Computed values

free-standing (-111) slab of monoclinic (P21/c) ZrO2 with 6 cation layers, 2 × H2O on each surface, 2 Al replacing Zr with 1 O vacancy per 44 Å², dopants in the midplane layers; r2SCAN+rVV10 (remark: not checked against measurements); mean CN_eff(Al) 4.65; mean aluminum bond length ⟨d⟩ 1.858 Å; average q_Bader(Al) 2.50 e; smallest aluminum–aluminum spacing 3.27 Å; minimum Al–oxygen vacancy separation 2.20 Å; mean bond-vector change far from the dopant atoms 0.07 Å